r2SCAN gives Mo2O16TaY5 [P2/c] a formation energy of -3.27 eV per atom.

PBEsol predicts that H24Ni7Sr8 [Pm-3m] has a formation energy of -0.51 eV per atom.

r2SCAN predicts that O8PbRe2 [P-3] has a formation energy of -1.74 eV per atom.

r2SCAN+U predicts that B2HfNi5O10 [Pnma] has a formation energy of -2.08 eV per atom.

r2SCAN gives AlLi2Tl [F-43m] a formation energy of -0.18 eV per atom.

r2SCAN predicts that CaF2 [Pnma] has a formation energy of -4.21 eV per atom. Experimentally, CaF2 (fluorite, Fm-3m) has a formation enthalpy of -1226.4 kJ/mol (298 K).

r2SCAN predicts that CaO4Y2 [Fd-3m] has a formation energy of -3.63 eV per atom.

r2SCAN gives Os2RuSnTa2TiW3 [P4/nmm] a formation energy of -0.32 eV per atom.

r2SCAN+rVV10 gives AsInSiSn [R3m] a formation energy of -0.07 eV per atom.

r2SCAN gives HgSb3Zn2 [Pbca] a formation energy of -0.02 eV per atom.

r2SCAN predicts that Ca2H3InO4 [P-3m1] has a formation energy of -1.93 eV per atom.

r2SCAN predicts that YAP (AlO3Y) has a formation energy of -3.64 eV per atom. Experimentally, it has a formation enthalpy of -1813.4 kJ/mol (perovskite, 298 K).

r2SCAN+rVV10 predicts that O6Sc10Se9 [C2/m] has a formation energy of -2.72 eV per atom.

r2SCAN predicts that N7Pr3Th4 [R3] has a formation energy of -1.69 eV per atom.

r2SCAN+rVV10 predicts that Sn3Te2Se [P3m1] has a formation energy of -0.33 eV per atom.

r2SCAN gives CoHf2MgNi2Sb3 [Pnma] a formation energy of -0.41 eV per atom.

r2SCAN predicts that C4N4Nb3VZr4 [P4mm] has a formation energy of -1.25 eV per atom.

r2SCAN gives BePd2Si [P2_1] a formation energy of -0.54 eV per atom.

r2SCAN gives In5Nb11O30 [R3m] a formation energy of -2.54 eV per atom.

r2SCAN+rVV10 gives ordered ScSe0.75S0.25 [Cmmm] a formation energy of -1.92 eV per atom.

r2SCAN+rVV10 gives 2H-Te2V [P6_3/mmc] a formation energy of -0.41 eV per atom.

r2SCAN predicts that weberite-type O7TaY3 [C222_1] has a formation energy of -3.72 eV per atom.

vdW-DF3-opt2 gives LiNd2Se2Te8 [P-4m2] a formation energy of -0.80 eV per atom.

HSE06+D3 predicts that rutile TiO2 [P42/mnm] has a formation energy of -3.19 eV per atom. In experiments on it, the formation enthalpy is -945 kJ/mol (rutile, 298.15 K).

r2SCAN gives Ba6Gd2O18W3 [R-3] a formation energy of -3.10 eV per atom.

r2SCAN predicts that Mn2SiW [Fm-3m] has a formation energy of -0.13 eV per atom.

r2SCAN+rVV10 gives PbPt2O4 [P-1] a formation energy of -0.90 eV per atom.

r2SCAN predicts that WAlSi [P3112] has a formation energy of -0.25 eV per atom.

r2SCAN gives Ag2AlO2 [R-3m] a formation energy of -1.69 eV per atom.

PBEsol predicts that L10 IrTa has a formation energy of -0.59 eV per atom.

r2SCAN predicts that GaInK2Sn4 [Cc] has a formation energy of -0.26 eV per atom.

LDA gives AgGaI4 [I-4] a formation energy of -0.36 eV per atom.